First-principles data

crystal; space group; case; method; result
Ca2IrGaO6; C2/m; +1.5% biaxial strain in the (010) plane, other dimensions held; hybrid DFT (HSE06); highest spin moment of any atom 1.230 Bohr magnetons
Cd2Mg5S7; No. 160; -; DFT (r2SCAN); mean atomic volume 23.4 Å³ per atom
CdHg2Zn2S5; No. 160; -; DFT-PBEsol; "stiffness matrix element C33 122.0 GPa; stiffness matrix element C44 18.08 GPa; Poisson's ratio νH in the Hill approximation 0.356; polycrystalline longitudinal sound velocity 3.966 km s⁻¹; transverse acoustic velocity vT in polycrystalline form 1.875 km s⁻¹; elastic Debye temperature θD 222.0 K"
Pd5Cu3; No. 123; +0.75% shear, axes [100] and [001]; hybrid DFT (HSE06); calculated band gap 0.00 eV